Computed values

Ti(CH3)Cl3 adsorbed on the CH3-precovered Al-terminated Al3Ti(110) surface (7.1 CH3/nm²) (slab area 1.4 × 10⁻¹⁴ cm² per cell) was studied in rev-vdW-DF2 (remark: this method missed its lab check on clean surfaces; an adsorbed state may be short-lived; the layer has a lower arrangement that the search missed; the search may have missed a lower arrangement of the layer; the layer is metastable), where its surface binding energy of the adsorbate, Eb (negative if bound) equals -0.36 eV.
Tc at the Hf position in m-hafnium oxide (charge -2, spin 1/2, about C1 symmetry, nucleus: O with 3 Hf at 2.08 to 2.12 Å, 2.66 Å from the atom with the most spin) was studied in HSE06, where its Np↑ − Np↓ in the atom's PAW sphere equals 0.025 electrons.
Within r2SCAN ΔSCF on r2SCAN+rVV10 geometries, a Cl atom (bonded to 2 La of the surface; accepting 2 H bonds from O) of reacted HCl (split into Cl (on La) and H (on O)) on hydroxyl-terminated hexagonal La2O3(0001) with a surface OH density of 10.0 nm⁻² (adsorbed at an areal density of 0.83/nm²) (remark: not checked against measurements; one of several forms of this termination; the surface is metastable, as it has a lower form; other products may be lower; a little less sure, as it converged slowly) is found to have a Cl 2p3/2 binding energy shift relative to Cl bonded to H in gas-phase HCl of -5.68 eV and a final-state contribution to the Cl 2p3/2 core-level shift relative to Cl bonded to H in gas-phase HCl of -2.59 eV.
Within rev-vdW-DF2 on r2SCAN+rVV10 geometries, a single argon atom on a suspended single-layer 1H-WSe2 membrane with one selenium atom missing from its upper side (remark: r2SCAN+rVV10 missed its lab check on the few such cases measured; bonds of the sheet break open; new bonds form within the sheet; an electronic state is unsure; partly strain, at r2SCAN+rVV10's lattice constant) is found to have an energy needed to climb from the intrapore minimum to the highest point on the way through of 5.91 eV.
Within CCSD(T)//ωB97X-D3(BJ), the gas-phase dissociative electron attachment e⁻ + TiCl2(OMe)2 → TiCl(OMe)2⁻ + Cl (remark: not checked against measurements; a large triples correction; a ground state's spin is unsure) is found to have a thermochemical threshold at 0 K of 3.80 eV.
Within HSE06, the complex formed by Cl at the O position and Si at the Al position in sapphire (alumina) (charge -1, spin 1/2, about C1 symmetry, nucleus: Al with 6 O at 1.87 to 2.21 Å, 2.48 Å from the atom with the most spin) (remark: the isotropic part lacks core polarization) is found to have a ²⁷Al principal hyperfine constant Aii (smallest in magnitude) of 90.6 MHz, a principal ²⁷Al hyperfine coupling of second-largest magnitude of 90.7 MHz and a largest-magnitude principal value of the ²⁷Al hyperfine tensor of 108 MHz.
The reaction Br(g) → Br(surface) on InP(110) + 5.4 Br/nm² (adsorbed on the bare surface) (periodic surface cell, 1.47 nm² in area) was studied in rev-vdW-DF2//r2SCAN+rVV10 (remark: r2SCAN+rVV10 missed its lab check on metals; a rebuilt layer, which a real surface needn't reach), where its average reaction energy from zero to this coverage equals -2.82 eV.
The complex formed by F at the O position and an O vacancy defect in rhombohedral perovskite lanthanum aluminate (ground-state configuration along the migration path) was studied in r2SCAN (remark: rough, as the host's stress is far from linear; a rival form or path lies close; the pair may not be bound; not checked against measurements), where its relaxation volume ΔV_rel of the +1 charge state, Fermi energy at the valence band edge equals -0.3 Å³ and its V_rel (q = +1, EF = CBM) equals -1.3 Å³.
Hf(N(CH3)2)3 adsorbed on Si-terminated HfSi(210) (axes b < c < a) was studied in RPBE//rev-vdW-DF2 (remark: the same calculation in rev-vdW-DF2 missed its lab check), where its ΔE_form (ref. Hf(s), CH4(g), NH3(g), H2(g)) equals 4.76 eV.
Within rev-vdW-DF2, the band of the antisymmetric deformation of CH3 bonded to C (mixed with the scissor of CH2 bonded to C and N; 3 modes per cell) at the reacting site after the step O-H* + (O)2Hf(NEtMe)2* → (O)3Hf(NEtMe)* + HNEtMe (earlier: Hf(NEtMe)4 binds at O-H and loses NEtMe as HNEtMe, then the grafted group loses NEtMe as HNEtMe to another O-H) on amorphous SiO2 with 4.1 OH/nm² (computational cell 1.5 nm² in area) (remark: such values missed their lab check in r2SCAN+rVV10; one small patch, and a learned potential made the glass; the product may have lower forms) is found to have an intensity-weighted centroid of the harmonic frequencies of 1439 1/cm.
Within ωB97X-D3(BJ), the oxidative addition reaction RhCl3 + N2H4 → Rh(NH2)2Cl3 in the gas phase (remark: a ground state's spin is unsure) is found to have an atomic charge of Rh in the first reactant from Hirshfeld population analysis of 0.47 e.
Within PBEsol on r2SCAN+rVV10 geometries, an isolated slab with 6 metal-atom layers built from bulk P21/c HfO2 in the (-111) orientation (with 2 H2O taken up on each face, doped with 1 Ti for Hf per 44 Å² cell, dopants in the second cation layer) (remark: the same calculation in r2SCAN+rVV10 missed its lab check) is found to have a segregation energy, E(Ti at this site) − E(Ti at film center) of -0.004 eV per Ti.
An N atom (in C6H16NSi; bonded to 2 C and Si) of reacted SiH3(NiPr2) (split into C6H16FNSi (with F from the slab, with no bond to the surface) and H (on Si)) on F-terminated Si(100)-(2×1) (one F per dimer atom) (adsorbed at an areal density of 0.85/nm²) was studied in PBEsol ΔSCF on r2SCAN+rVV10 geometries (remark: not checked against measurements; other products may be lower), where its ΔEB(N 1s) relative to gaseous SiH3(NiPr2) (reference N bound to 2 C and Si) equals 0.10 eV.
polar orthorhombic (Pca21) ZrO2 with Y on 6.25% of the cation sites and V on 6.25% of the cation sites (mechanically free, single SQS configuration Zr28Y2V2O64, uniform polarization flip, spacer layers turn polar and polar layers turn into spacers) was studied in r2SCAN (remark: not checked against measurements), where its switching barrier Eb equals 9.9 meV per formula unit, its energy difference between the reversed and initial states at fixed dopant positions equals 0.2 meV per formula unit and its Psp (half the switching charge along c) equals 37.8 μC/cm2.
Al(N(CH3)2)2(EtCp) adsorbed on Al-terminated Ni2Al3(10-11) was studied in detailed balance with unit sticking on optB88-vdW//rev-vdW-DF2 (remark: the same calculation in rev-vdW-DF2 missed its lab check on binding energies; an adsorbate's ring lies on the surface, and has nearly left its metal), where its log10 k_des (s⁻¹) at 200 °C equals -14.5, its log10 k_des (s⁻¹) at 300 °C equals -8.1 and its log10 k_des (s⁻¹) at 400 °C equals -3.6.
W_Zn with added H near the a-Al2O3/a-InGaZn4O7 interface (in the amorphous InGaZn4O7, 2.7 Å away from interface 1) was studied in HISS (remark: one site in one model; not checked against measurements), where its binding energy of H relative to a free H atom (positive if bound), charge state +4 before and after binding equals 0.65 eV.
substitutional O on the C sublattice with added H, close to the interface of SiO2 on 4H-SiC(11-20) (interface 1, depth 2.5 Å on the 4H-SiC side) was studied in TASK (remark: one site in one model; one charge is only metastable; includes a wider rearrangement of the stack; the same calculation in HSE06 missed its lab check), where its position of the +2/+1 charge transition level relative to the valence-band maximum of 4H-SiC equals -0.58 eV.
An ordered monolayer of the sulfonic acid C10H5F17O3S (R-SO3H → RSO3* + ½ H2, R = 1H,1H,2H,2H-perfluorodecyl) on Al(111) (clean surface) (3.63 × 10¹⁴ molecules/cm², 1 per cell) was studied in rev-vdW-DF2 (remark: not checked against measurements), where its work function of the bare surface equals 4.27 eV.
Within HSE06, the complex formed by Al on a lattice site and a lattice vacancy in cubic carbon (space group No. 227) (charge -2, spin 1/2, about C2h symmetry, nucleus: C with 4 C at 1.52 to 1.55 Å, 1.52 Å from the atom with the most spin, mean of 4 alike) is found to have a ¹³C hyperfine A-tensor eigenvalue closest to zero of -5.90 MHz, an intermediate-magnitude principal value of the ¹³C hyperfine tensor of -7.12 MHz, a largest-magnitude principal value of the ¹³C hyperfine tensor of -7.54 MHz and a core-polarization correction to the ¹³C Fermi-contact hyperfine coupling of 0.60 MHz.
a free-standing (001) film of 6 cation layers cut from tetragonal (P42/nmc) Hf0.5Zr0.5O2 (indexed on a 3.6 × 3.6 × 5.2 Å cell, Hf and Zr in alternate planes, with 1 × (O replaced by NH) on each face per 26 Å² cell) was studied in LDA on r2SCAN+rVV10 geometries (remark: not checked against measurements; it may have no barrier to the lower form; only metastable), where its surface energy σ (mean of both faces, relative to the crystal and free NH3 and H2O at 0 K) equals 2.3 J/m² and its formation energy relative to bulk monoclinic P21/c and gas-phase NH3 and H2O at 0 K equals 695.3 meV per cation.
Within BEEF-vdW on rev-vdW-DF2 geometries, an ordered monolayer of the amine C6H7N (R-NH2 → RNH2*, R = phenyl) on bare CoSi2(111), ending in a Si-Co-Si trilayer (4.1 molecules per nm², 2 per cell) (remark: this kind of calculation missed its lab check; such changes were mostly too negative; not every molecule is bonded to the surface) is found to have a ΔΦ of -1.95 eV.
Within ωB97M-V/C-PCM//B3LYP-D4, the aqueous cleavage of the Si-O bond of Si(OH)2-O in the ring Si(OH)2O(SiH2O) (a cluster model of strained SiO2) by HF with H3PO4 (3 further explicit waters, etchant at 1 mol/L, its parts already together, associative path) (remark: this method missed its lab check; in ωB97M-V/SMD it lies below a neighboring minimum, so is no barrier from that side) is found to have a G(TS2) − G(separated reactants) for Si–O bond breaking with H transfer at 25 °C of -19.3 kJ/mol.
gaseous VCl3(SMe) (name: trichloro(methanethiolato)vanadium) was studied in binary-encounter-Bethe (BEB) theory on G0W0 levels//ωB97X-D3(BJ) (remark: not checked against measurements), where its maximum total electron ionization cross section σ_max equals 20.5 Å² and its E(σ_max) for electron-impact ionization equals 70 eV.
CH3CH2CH2CH* → CH3CH2CH2C* + H* on Ir(100) was studied in harmonic transition-state theory on RPBE//rev-vdW-DF2, where its log10 k_fwd (s⁻¹) at 200 °C equals 10.8, its log10 k_fwd (s⁻¹) at 300 °C equals 11.2, its log10 k_fwd (s⁻¹) at 400 °C equals 11.4 and its log10 of the backward rate constant in site⁻¹ s⁻¹ at 300 °C and unit coverages equals 4.8.